polar orthorhombic (Pca21) Hf0.5Zr0.5O2 with Lu on 12.5% of the cation sites and Ta on 12.5% of the cation sites, stress-free, one quasi-random Hf12Zr12Lu4Ta4O64 cell, uniform polarization reversal with the polar and spacer layers swapping roles by DFT-PBEsol (remark: the same calculation in r2SCAN+rVV10 missed its lab check; another path to the same state is lower; real films switch at far lower fields) => homogeneous-switching coercive field from the path's steepest slope, forward 13.4 MV/cm, intrinsic coercive field from the maximum slope of the switching path, backward 13.5 MV/cm
the reaction SiCl* + H* → HCl* + Si* on Mo(321) by optB88-vdW//rev-vdW-DF2 (remark: the same calculation in rev-vdW-DF2 missed its lab check; the barrier may be far too high, as the path may not begin at the reactant's lowest pose; probably too high; only an estimate, as no saddle converged) => Ea relative to separately adsorbed reactants 1.66 eV
aqueous conversion of [Si(C4H4O5)(OH)3]⁻ (trigonal bipyramidal, singlet, ligand bound by 1 alcohol O and 1 carboxyl O, protonated at carboxyl O) to [Si(C4H3O5)(OH)2]⁻ (square pyramidal, singlet, ligand bound by 1 alcohol O and 2 carboxyl O), balanced by liquid water; ligand, in any protonation state: L-malate by ωB97M-V/SMD//B3LYP-D4 with no outer waters (remark: not checked against measurements) => ΔG° at 25 °C 19.7 kJ mol⁻¹
substitutional P at the Ni site of the Σ5 (310)[001] symmetric tilt grain boundary in CsCl-type NiAl, area per solute atom of 0.78 nm² by DFT-PBEsol (remark: not checked against measurements) => change in Griffith work of interfacial separation per solute atom (Rice-Wang, negative if embrittling), solute at the energetically preferred site on either fracture surface -1.33 eV